DD-PBE0 on HSE06 geometries gives Ga on Al's site next to Li on Al's site in wurtzite AlN (P63mc) (charge -1, spin 1/2, about Cs symmetry, nucleus: Al with 4 N at 1.87 to 1.91 Å, 1.88 Å from the atom with the most spin, mean of 2 alike) a ²⁷Al quadrupolar coupling constant of 5.43 MHz and a spin density integrated over the atom's Voronoi cell of -0.002 electrons.